Calculated properties

- (100) monoclinic Dy<sub>2</sub>(CN<sub>2</sub>)<sub>3</sub> surface (C2/m): r2SCAN+rVV10 surface energy 0.65 J/m2
- (100) cubic PtGeTe surface (P2<sub>1</sub>3): DFT-r2SCAN surface energy 0.83 J/m2
- Cu2BeGeTe4 (I-4), (110) surface: DFT-r2SCAN surface energy 0.44 J/m2
- (001) tetragonal Mn<sub>2</sub>Pd<sub>3</sub> surface (I4/mmm): DFT-r2SCAN surface energy 1.40 J/m2
- (110) tetragonal Y<sub>5</sub>ZnTe<sub>4</sub> surface (I4/m): DFT-r2SCAN surface energy 0.58 J/m2
- spiroffite (Mn<sub>2</sub>Te<sub>3</sub>O<sub>8</sub>), (100) surface plane: r2SCAN+U surface energy 0.45 J/m2
- (111) orthorhombic ZrTi<sub>2</sub>Ni surface (Cmcm), NM calculation: DFT-r2SCAN surface energy 2.18 J/m2
- (11-1) monoclinic Ba<sub>3</sub>Ca<sub>2</sub>Si<sub>2</sub>N<sub>6</sub> surface (C2/c): DFT-r2SCAN surface energy 0.76 J/m2
- (10-10) trigonal Au<sub>2</sub>Cd<sub>3</sub> surface (P-3m1): DFT-r2SCAN surface energy 0.78 J/m2
- Ca3Ga3Sn2O12 (Ia-3d), (110) surface: DFT-r2SCAN surface energy 1.13 J/m2
- (22-1) monoclinic Hg<sub>2</sub>BeTe<sub>3</sub> surface (Cc): DFT-r2SCAN surface energy 0.27 J/m2
- (110) monoclinic Rb<sub>3</sub>CuO<sub>2</sub> surface (P2<sub>1</sub>/c): DFT-r2SCAN surface energy 0.32 J/m2
- (201) monoclinic Sc<sub>5</sub>CCl<sub>8</sub> surface (C2/m): DFT-r2SCAN surface energy 0.22 J/m2
- (10-10) rhombohedral Mg<sub>3</sub>Ga<sub>2</sub>S<sub>6</sub> surface (R3): DFT-r2SCAN surface energy 0.56 J/m2
- (103) orthorhombic SrNi<sub>2</sub>P<sub>2</sub> surface (Immm), NM calculation: DFT-r2SCAN surface energy 0.76 J/m2
- (132) tetragonal MgCd<sub>4</sub>O<sub>5</sub> surface (I-4): r2SCAN+rVV10 surface energy 1.19 J/m2